Computed values

[HISS+SOC] trigonal Cd₃HgZn₂Te₆ in No. 156 (remark: without LO-TO splitting): highest-frequency Γ mode without LO–TO splitting = 193 cm⁻¹
[PET-OMAD-S (machine-learned potential)] Zn2SnSiN4 in Pm: formation energy per atom = -0.32 eV atom⁻¹